Simulation summary

We ran r2SCAN+rVV10 on the Cu(111)/w-Al$_{0.75}$Y$_{0.25}$N(0001)/Cu(111) capacitor in short circuit (8 cation planes thick, ordered alloy with zigzag chains of the rarer cation, fcc Cu strained to fit the film, abrupt single-domain model, at the interface that the polarization points away from) (remark: not checked against measurements) and found that its areal number density of film N to electrode Cu contacts is 18.8 per nm², its minimum N(film)–Cu(electrode) interatomic distance d$_{min}$ is 2.09 Å, its mean contact distance d(N_film–Cu_electrode) is 2.16 Å, its areal number density of film Al to electrode Cu contacts is 13.4 per nm², its minimum Al(film)–Cu(electrode) interatomic distance d$_{min}$ is 2.67 Å and its mean contact distance d(Al_film–Cu_electrode) is 2.73 Å.